PBEsol run on MnPtCuAl in F-43m, no. 216, (110)-oriented surface, 6.4 Å thick film finished: mean nearest-neighbor separation = 2.543 Å, vertical distance between the film's topmost and bottommost nuclei = 4.464 Å, shortest interatomic distance d_min = 2.503 Å
r2SCAN run on Ti3Ru3Ni2Al2 in Amm2, (010) surface, 4.1 Å film finished: mean nearest-neighbor separation = 2.454 Å, vertical distance between the film's topmost and bottommost nuclei = 2.429 Å, shortest interatomic distance d_min = 2.408 Å
r2SCAN run on Ti3FeN in Cmcm, (110) surface, 11.4 Å film finished: mean nearest-neighbor separation = 2.087 Å, vertical distance between the film's topmost and bottommost nuclei = 10.32 Å, shortest interatomic distance d_min = 1.949 Å
HSE06 run on KAgF6 in R-3m, no. 166, (11-20)-oriented surface, 11.5 Å thick film finished: mean nearest-neighbor separation = 2.003 Å, vertical distance between the film's topmost and bottommost nuclei = 10.53 Å, shortest interatomic distance d_min = 1.873 Å
r2SCAN run on Ir6Al2B in Fm-3m, no. 225, (111)-oriented surface, 4.5 Å thick film finished: mean nearest-neighbor separation = 2.176 Å, vertical distance between the film's topmost and bottommost nuclei = 2.203 Å, shortest interatomic distance d_min = 2.043 Å
PBEsol run on AgTl2CrCl6 in C2/m, no. 12, (010)-oriented surface, 10.3 Å thick film finished: mean nearest-neighbor separation = 2.480 Å, vertical distance between the film's topmost and bottommost nuclei = 10.19 Å, shortest interatomic distance d_min = 2.284 Å
r2SCAN run on Co4Pt3 in I4/mmm, no. 139, (100)-oriented surface, 6.6 Å thick film finished: mean nearest-neighbor separation = 2.430 Å, vertical distance between the film's topmost and bottommost nuclei = 5.366 Å, shortest interatomic distance d_min = 2.284 Å
r2SCAN run on CoCu4Al5 in C2/m, no. 12, (010)-oriented surface, 4.0 Å thick film finished: mean nearest-neighbor separation = 2.441 Å, vertical distance between the film's topmost and bottommost nuclei = 2.236 Å, shortest interatomic distance d_min = 2.399 Å
r2SCAN run on Sc3BC3 in P4/mmm, no. 123, (110)-oriented surface, 11.7 Å thick film finished: mean nearest-neighbor separation = 1.876 Å, vertical distance between the film's topmost and bottommost nuclei = 9.611 Å, shortest interatomic distance d_min = 1.450 Å
r2SCAN run on YGa3Al2 in P-3m1, no. 164, (10-10)-oriented surface, 11.7 Å thick film finished: mean nearest-neighbor separation = 2.672 Å, vertical distance between the film's topmost and bottommost nuclei = 10.72 Å, shortest interatomic distance d_min = 2.522 Å
PBEsol run on NbRhCoGa in F-43m, no. 216, (110)-oriented surface, 4.3 Å thick film finished: mean nearest-neighbor separation = 2.418 Å, vertical distance between the film's topmost and bottommost nuclei = 2.365 Å, shortest interatomic distance d_min = 2.323 Å
r2SCAN run on Pt3Sn4 in C2/m, no. 12, (110)-oriented surface, 8.0 Å thick film finished: mean nearest-neighbor separation = 2.664 Å, vertical distance between the film's topmost and bottommost nuclei = 7.121 Å, shortest interatomic distance d_min = 2.634 Å
PBEsol run on RuCo2Ni in R3m, (11-20) surface, 5.1 Å film finished: mean nearest-neighbor separation = 2.363 Å, vertical distance between the film's topmost and bottommost nuclei = 3.673 Å, shortest interatomic distance d_min = 2.320 Å
r2SCAN run on Ir8Cu in I4/mmm, no. 139, (100)-oriented surface, 12.1 Å thick film finished: mean nearest-neighbor separation = 2.614 Å, vertical distance between the film's topmost and bottommost nuclei = 10.61 Å, shortest interatomic distance d_min = 2.564 Å
r2SCAN run on TiNiSi in P-62m, no. 189, (10-10)-oriented surface, 20.9 Å thick film finished: mean nearest-neighbor separation = 2.402 Å, vertical distance between the film's topmost and bottommost nuclei = 19.94 Å, shortest interatomic distance d_min = 2.283 Å
PBEsol run on GdFe2B2 in I4/mmm, no. 139, (101)-oriented surface, 13.4 Å thick film finished: mean nearest-neighbor separation = 2.110 Å, vertical distance between the film's topmost and bottommost nuclei = 11.57 Å, shortest interatomic distance d_min = 1.929 Å
PBEsol run on FeNi5 in P4/mmm, no. 123, (101)-oriented surface, 11.9 Å thick film finished: mean nearest-neighbor separation = 2.408 Å, vertical distance between the film's topmost and bottommost nuclei = 10.93 Å, shortest interatomic distance d_min = 2.343 Å
HSE06 run on Rb3Mn2Br7 in I4/mmm, (001) surface, 13.6 Å film (remark: not the ground state) finished: mean nearest-neighbor separation = 2.907 Å, vertical distance between the film's topmost and bottommost nuclei = 10.75 Å, shortest interatomic distance d_min = 2.610 Å
r2SCAN run on Ti3Ir2Pd in P4/mmm, no. 123, (110)-oriented surface, 8.1 Å thick film finished: mean nearest-neighbor separation = 2.588 Å, vertical distance between the film's topmost and bottommost nuclei = 6.913 Å, shortest interatomic distance d_min = 2.525 Å
r2SCAN run on Pt2AuZn7 in P3m1, no. 156, (11-20)-oriented surface, 8.5 Å thick film finished: mean nearest-neighbor separation = 2.541 Å, vertical distance between the film's topmost and bottommost nuclei = 7.190 Å, shortest interatomic distance d_min = 2.492 Å
PBEsol run on Y2Pt4InAl, (10-10) thin film, roughly 8 Å in thickness, outermost Pt sites occupied by Ag finished: mean nearest-neighbor separation = 2.706 Å, vertical distance between the top and bottom atoms = 6.836 Å, nearest-neighbour distance from a substitution site to the rest of the slab = 2.690 Å
r2SCAN run on Ti3Ir2NiIn2Al in Amm2, no. 38, (010)-oriented surface, 12.6 Å thick film finished: mean nearest-neighbor separation = 2.539 Å, vertical distance between the film's topmost and bottommost nuclei = 10.68 Å, shortest interatomic distance d_min = 2.382 Å
r2SCAN run on MgCd3ZnTe5 in R3m, (11-20) surface, 4.5 Å film finished: mean nearest-neighbor separation = 2.698 Å, vertical distance between the film's topmost and bottommost nuclei = 2.894 Å, shortest interatomic distance d_min = 2.569 Å
PBEsol run on HgTlCl, (100) thin film, about 9 Å thick, orientation given in the ordered crystal's axes, with iodine in place of the outermost chlorine finished: mean nearest-neighbor separation = 3.089 Å, vertical distance between the top and bottom atoms = 7.386 Å, nearest-neighbour distance from a substitution site to the rest of the slab = 3.228 Å